When Mg4Zn2Ga5 (P2/m) is calculated with r2SCAN, the interband ε2 (0.5 eV) is 160, the interband ε2 (0.75 eV) is 88, the interband ε2 (1 eV) is 60, the interband ε2 (1.25 eV) is 44, the interband ε2 (1.5 eV) is 32 and the interband ε2 (2 eV) is 19. We ran r2SCAN on MnPt2Zn (I4/mmm) and found that its sizes of spin moments (with spin-orbit coupling, Mn) is 4.01 μB. When AlCa11P9 (Iba2) is calculated with r2SCAN, the electron effective mass is 1.70 m_e. We ran r2SCAN on Nb2Ni9Zn (P4/mmm) and found that its mean Bader charge (Nb) is 1.28 e, its mean Bader charge (Ni) is -0.32 e and its mean Bader charge (Zn) is 0.30 e.